DFT results

Rb$_2$ScInI$_2$Br$_4$ [P$\bar{1}$] / r2SCAN+D3(BJ)-ATM+SOC / mixing energy relative to Rb$_2$ScInI$_6$ and Rb$_2$ScInBr$_6$ in the R$\bar{3}$ structure: -6.683 meV per atom
CdZn$_3$Se$_2$STe [Cm] / r2SCANh / calculated VBM–CBM gap: 1.3 eV
K$_3$Tl$_2$InI$_6$ [Cm] / DFT (LDA) (remark: doubtful: it includes the strain energy of another functional's geometry) / enthalpy of formation: -1.2 eV per atom
TiSnS$_4$ [P3m1], biaxially strained by -1% in the (0001) plane / HSE06+D3(BJ) / calculated min. direct gap: 1.364 eV